Computed values

formula & case & functional & remark & result \\
\hline
H$_{2}$O on Al/Co-terminated CoAl(110) with 13.2 preadsorbed O atoms/nm² & surface cell area 0.91 nm² & rev-vdW-DF2 & the surface itself rearranges; the layer rearranges into a higher form than its reference, and a lower one may exist; may include a further rebuilding of the surface & shortest interfacial O–Al bond, adsorbate O to surface Al 1.89 Å; d(O–H) in the adsorbate 1.02 Å \\
hydroxylated α-Al$_{2}$O$_{3}$(1$\bar{1}$02) with 4.1 terminal OH and 4.1 bridging OH per nm², with O$_{2}$ adsorbed & associative (non-dissociative) adsorption at 0.82 nm⁻² & r2SCAN+rVV10 & - & closest bonding distance of adsorbate O to surface Al 2.25 Å; largest O-O bond length change, adsorbed minus free molecule 0.002 Å \\